compound; symmetry; case; lab value; method; remark; work function φ [eV]
orthorhombic YbPd2Si; Pnma; (010) slab, d_slab = 6.9 Å; -; r²SCAN; -; 3.91
monoclinic Sr2Ag2In; C2/c; (100) slab, d_slab = 10.2 Å; -; r²SCAN+D4; -; 2.49
rhombohedral CuInSn; R-3m; (11-20) slab, d_slab = 8.9 Å; -; GGA-PBEsol; -; 4.30
monoclinic Hf3S2SeTe3; Cm; ultrathin sheet, number of layers: 1; -; rev-vdW-DF2; -; 4.94
trigonal La3ZnIn2; P-3m1; (10-10) slab, d_slab = 14.1 Å; -; r²SCAN; -; 3.08
monoclinic Ca4PdIn; C2/c; (001) slab, d_slab = 8.4 Å; -; GGA-PBEsol; -; 2.89
YbCu2Si2; -; (100) surface slab, approximately 8 Å thick, with Pt on the outermost Cu sites; -; GGA-PBEsol; -; 4.36
bct Sn; I4/mmm; (001) surface, 11.8 Å film; Sn (I41/amd): work function = 4.4 eV (clean surface in vacuum); GGA-PBEsol; -; 4.18
tetragonal FeRhNi2; I4/mmm; (100) slab, d_slab = 5.3 Å; -; HSE06; -; 4.44
cubic V3Ru; Fm-3m; (110) slab, d_slab = 4.2 Å; -; HSE06; -; 4.54
monoclinic Fe3Pt4Ni2; C2/m; (100) slab, d_slab = 3.9 Å; -; HSE06; doubtful: the cells may be in different spin or electronic states, so their differences needn't come from the stated change; 4.15
rhombohedral Nb2AuC; R3m; (11-20) slab, d_slab = 6.2 Å; -; HSE06; -; 3.39
rhombohedral Y4AuCu2Zn; R-3m; (10-10) slab, d_slab = 7.1 Å; -; BLYP; -; 2.09
orthorhombic Sc5Si2Te2; Cmce; (110) slab, d_slab = 12.9 Å; -; r²SCAN+SOC; -; 3.84
hexagonal FeCo3Ni3; P63/m; (10-10) slab, d_slab = 11.3 Å; -; r²SCAN; -; 4.51
MoPt3Cu2; P4/mmm; (101) surface, 8.0 Å film; -; HSE06; -; 5.17
TiV5; -; (110) surface slab, ~14 Å slab cut parallel to {211} of the cubic parent structure, with Cr occupying the outermost V sites; -; LDA; -; 4.19
Y3Si; -; (010) surface slab, ~14 Å thick; -; HSE06; doubtful: this k-mesh is coarse for a metal; 3.06
rhombohedral Mg2YCu2Ge2; R-3m; (11-20) slab, d_slab = 4.2 Å; -; GGA-PBEsol; -; 3.91
HfTiN2; R-3m; (11-20) surface, 7.7 Å film; -; HSE06; -; 2.76
tetragonal LaRu2Ge2; I4/mmm; (100) slab, d_slab = 8.5 Å; -; r²SCAN+SOC; -; 4.13
Hf2Rh2In; P4/mbm; (100) surface, 11.3 Å film; -; GGA-PBEsol; -; 3.79
rhombohedral Au4In2Sb; R-3m; (11-20) slab, d_slab = 3.6 Å; -; HSE12; -; 4.45
tetragonal Ba3Sn2; P43212; (100) slab, d_slab = 9.8 Å; -; vdW-DF3-opt1; -; 2.84
Pt2Cu5Ge; Pbam; (100) surface, 5.2 Å film; -; r²SCAN; -; 4.62
tetragonal Ag2CuSnSe4; I-4; (100) slab, d_slab = 14.7 Å; -; HSEsol; -; 5.48
Pd2Au8Ag; -; (110) film, about 8 Å thick (on the ordered crystal's own axes); -; HSE06; -; 4.93
V6Ga2C; -; (101) surface slab, film thickness ~9 Å, plane indexed on the ordered lattice, Nb replacing the outermost V atoms; -; r²SCAN; -; 3.89
orthorhombic Ba3Pd2Ga2; Immm; (010) slab, d_slab = 9.8 Å; -; HSE06; -; 2.47
tetragonal MgHf4N5; I4/m; (001) slab, d_slab = 8.9 Å; -; r²SCAN; -; 1.72
Pt2B; Pnnm; (010) surface, 11.2 Å film; -; vdW-DF3-opt1; -; 5.34
AuAgSn2; P21/m; (010) surface, 6.5 Å film; -; GGA-PBEsol; doubtful: the k-mesh, or the interpolation on it, may be too coarse; 4.34